compound  space group  system  functional  remark  Hf-177 isotropic HFCC [MHz]  axial part (A∥ − A_iso)/2 of the ¹⁷⁷Hf hyperfine tensor [MHz]
monoclinic HfO2  P21/c  Lu on Hf's site next to Ti on Hf's site, charge 0, spin 1/2, about C1 symmetry, nucleus: Hf with 7 O at 2.04 to 2.23 Å, 2.23 Å from the atom with the most spin  PBEsol on HSE06 geometries  hardly checked against measurements for such a metal; the isotropic part lacks core polarization  -10.5  -0.30